compound & space group & theory & bulk elastic modulus [GPa] \\
\hline
monoclinic Y2LuScS6 & C2/m & PET-OMat-S (machine-learned potential) & 75 \\
monoclinic La2ZnCd2Ga2 & Cm & SevenNet-0 (machine-learned potential) & 57 \\
In4AlP3Sb2 & I-4m2 & PBEsol & 58 \\
monoclinic Ba4Ag2N & P21/m & PBEsol & 15 \\
monoclinic Ga3Al2As3Sb2 & Cm & PBEsol & 62 \\
CoPdNi2 & P4/mmm & EAM (force field) & 156 \\
cubic La4PoTe3 & Pm-3m & PBEsol & 60 \\
rhombohedral V2CoNiSi2 & R-3m & PBEsol & 184 \\
trigonal Ti3TaIn2C2 & P3m1 & PBEsol & 152 \\
hexagonal MgSc2B6 & P6/mmm & PET-OMat-S (machine-learned potential) & 172 \\
LaBiO2Se & P21/m & PBEsol & 80 \\
triclinic IrRh3P8 & P1 & SevenNet-l3i5 (machine-learned potential) & 166 \\
monoclinic ZrGe2N4 & Cc & SevenNet-0 (machine-learned potential) & 108 \\
orthorhombic TaTiFe & Imma & r²SCAN & 168 \\
monoclinic Sc6SiSe5 & C2/m & SevenNet-l3i5 (machine-learned potential) & 87 \\
orthorhombic MgZn2S2Te & Imm2 & PET-OMat-S (machine-learned potential) & 53 \\
orthorhombic V2MoFe & Pmma & PBEsol & 240 \\
CrPd2O6 & C2/m & rVV10 & 77 \\
triclinic K2LiAgTiS4 & P1 & MACE-MPA-0+D3(BJ) (machine-learned potential) & 24 \\
tetragonal TiV5Mn4 & P4/mmm & PET-OMat-S (machine-learned potential) & 198 \\
tetragonal Au6AgIn2 & P42/mnm & r²SCAN & 124 \\
PtRh5Al6 & Cmmm & PET-OMat-S (machine-learned potential) & 188 \\
triclinic Li4Ta7Nb5O32 & P1 & SevenNet-0+D3(BJ) (machine-learned potential) & 100 \\
hexagonal MgPbSSe & P-6m2 & PBEsol & 61 \\